Simulation summary

Calculations on the reaction Hf(NMe2)4 → C8H23HfN4* + H* (by C-H scission; Hf(NMe2)4 = tetrakis(dimethylamido)hafnium) at a full inhibitor layer of iodoethane (bound by EtI → C2H5* + I*; 2.7 per nm²), less one molecule per cell, on bare Cu(111) surface (cell footprint 1.48 nm², gas pressure set to 10 Pa) with transition-state theory on rev-vdW-DF2//r2SCAN+rVV10 (remark: not checked against measurements; an unconfirmed saddle; with estimated vibrations) yield an Arrhenius activation energy for reaction from the adsorbed state (250 °C) of 0.71 eV, a log10 of the first-order rate constant for reaction of the adsorbed species, in s⁻¹, at 250 °C of 3.0, a decadic logarithm of the reverse reaction rate constant, k in s⁻¹, at 250 °C of 12.0 and a base-10 logarithm of the reactive sticking coefficient, 250 °C of -8.4. With ωB97M-V/C-PCM//B3LYP-D4, we obtain for the aqueous cleavage of the Hf-O bond of Hf(OH)3-OZr(OH)3 (a cluster model of doped or mixed HfO2) by H2O2 (keeping its O-O bond) (3 added explicit waters, c(etchant) = 1 mol/L, via initial addition of the new group to the metal) (remark: this method missed its lab check; includes the metal's uptake of water; the metal may hold too few waters; forms with a further bridge, which can be much lower, were left out) a ΔG of the reactant complex vs. separated reactants (25 °C) of -63.5 kJ/mol, a free energy of the Hf–O bond-forming transition state TS1 relative to the isolated reactants at 25 °C of -58.6 kJ/mol, a G(first intermediate) − G(separated reactants) at 25 °C (intermediate with the bond intact and a new non-water group on the metal) of -107.2 kJ/mol, a TS2 free energy referenced to the free reactants (H-transfer step, T = 25 °C) of -97.5 kJ/mol, a Gibbs free energy of the second intermediate (bond intact, new non-water ligand on the metal) relative to the separated reactants at 25 °C of -105.0 kJ/mol and a Gibbs free energy of the third transition state (Hf–O bond formation with 2 H transfers) relative to the separated reactants at 25 °C of -91.5 kJ/mol. Calculations on Ba on C's site in C in Fd-3m (neutral, 1e20 defects/cm³) with HSE06 (partly with r2SCAN force constants) + T-matrix and Boltzmann transport (remark: the same calculation in r2SCAN missed its lab check; from a small supercell, whose images affect the defect strongly) yield a lattice thermal conductivity at 300 K with a boundary scattering length of 20 nm of 58.2 W/mK, a lattice thermal conductivity at 300 K with a boundary scattering length of 100 nm of 141 W/mK and a lattice thermal conductivity at 300 K with a boundary scattering length of 1000 nm of 236 W/mK. With G0W0 from r2SCAN + r2SCAN relaxation energies, we obtain for Se on O's site in monoclinic HfO2 in P21/c (on the 4e site with 3 Hf + 1 O neighbours at a mean 2.19 Å) (remark: an unsure finite-size correction; the host's gap may be too narrow; not converged with the cell's size; not checked against measurements) an E(6+/4+) - E_VBM of 0.62 eV and an E(4+/2+) - E_VBM of 1.61 eV. With DD-PBE0 on HSE06 geometries, we obtain for a substitutional magnesium dopant (Mg(Si)) in Si (charge +1, spin 3/2, about Td symmetry, nucleus: Si with 4 Si at 2.33 to 2.36 Å, 3.9 Å from the atom with the most spin, mean of 12 alike) a Voronoi atomic spin population ρ of 0.032 electrons. With r2SCAN+rVV10, we obtain for the reaction RuO4 → RuO3* + O* at a full inhibitor layer of acetic acid (bound by AcOH → C2H3O2* + ½ H2; 7.6 per nm²), less one molecule per cell, on bare Ru(0001) (1.57 nm² cell) (remark: not checked against measurements) a ΔE_TS (vs. separated reactants) of -3.53 eV, a ΔE‡ (from the adsorbed state) of 0.80 eV, a transition-state destabilization by the inhibitor (positive if raised), inhibited minus uninhibited surface at their respective best sites of 1.73 eV and a reaction energy from the separated reactants to the adsorbed products of -4.04 eV. With r2SCAN, we obtain for the (111) SESF in TiAl in P4/mmm, tetragonal (formed by 1/6[112̄] slip on both of two consecutive planes) (remark: this method missed its lab check; a lower, probably false magnetic state was set aside) a fault energy per unit area of 182 mJ/m². Calculations on fluorine substituting for oxygen in amorphous indium gallium zinc oxide (In:Ga:Zn = 1:3:6) (oxygen position formerly bound to gallium (1.82 Å) and zinc (1.87, 1.94 Å), electron chemical potential at the CBM, atomic references ½F₂ and ½O₂) with r2SCAN (remark: a learned potential made the glass; not checked against measurements; one site in one model; in a larger cell the conduction band may take its electrons) yield a formation energy in charge state -1 of 0.91 eV. With ωB97M-V//r2SCAN+rVV10, we obtain for GaCl₃ on Si₀.₅Ge₀.₅(100)-(2×1):H, one H on every dimer atom (molecular adsorption, coverage 0.82 nm⁻²) (remark: not checked against measurements; one random arrangement of the alloy; counts from the monomer, though the vapour can be largely dimers; at best metastable, as a reacted form is lower in r2SCAN+rVV10) an adsorption energy (negative if bound) of -0.77 eV. With ωB97M-V/SMD//B3LYP-D4 with no outer waters, we obtain for the exchange equilibrium [MoO₄]^2- + H₂O₂ <=> [MoO₃(O₂)]^2- + H₂O in aqueous medium (ligand, in any protonation state: peroxide) (remark: not checked against measurements, and ωB97M-V/SMD's mean absolute error on binding constants is 8.1 log units) a log10(K_eq) at T = 25 °C of 2.1 and a Δ_rG° at 25 °C of -12.3 kJ/mol. Calculations on W_2 on clean RuO₂(110) (most stable structure found, including reactions with the surface) with PBEsol (remark: it reacts with the surface, and a lower structure may well be missing; the slab's magnetism may be an artefact) yield a shortest W-W distance in the cluster of 2.84 Å, a shortest distance to a surface O atom of 1.81 Å, a Bader net charge on the supported cluster (positive = electron-deficient) of 3.96 e, a Hirshfeld-partitioned net spin moment on the supported cluster of 0.0 Bohr magnetons and a cluster–substrate binding energy excluding the relaxation of the detached cluster (positive = bound) of 16.35 eV. Calculations on a Si₂Ge-back-bonded Ge dangling bond near the interface of SiO₂ with strain-free Si₀.₅Ge₀.₅(001) (0.9 Å into the Si0.5Ge0.5 from interface 1, total charge 0, reaction: Ge• + H2 → Ge-H + H) with RPBE + transition-state theory with a kT/h prefactor (remark: one path at one site in one model; the released atom ends up bonded, not free; the same calculation in HSE06 missed its lab check) yield a log10 of the ZPE-corrected forward rate constant in s⁻¹ at 125 °C of -5.7, a log10 of the ZPE-corrected forward rate constant in s⁻¹ at 400 °C of 2.2, a log10 of the reverse-reaction rate per second with zero-point vibrational energy correction, 125 °C of 0.0 and a log10 of the reverse-reaction rate per second with zero-point vibrational energy correction, 400 °C of 5.5.